Crystal	System	Theory	Remark	ΔEFS vs. DB⁰ + H2O(g) [eV]
threefold-coordinated Ga with a dangling bond, bonded to two Sb and one O, near the interface of Al2O3 on the Ga-terminated GaSb(001) surface	0.2 Å into the GaSb from interface 1, the upper cation-terminated (001) face of GaSb against Al2O3, total charge 0, reaction: Ga• + H2O → Ga-OH + H	LC-ωPBE	one path at one site in one model; the released atom ends up bonded, not free; the products have a lower arrangement; not checked against measurements	-0.51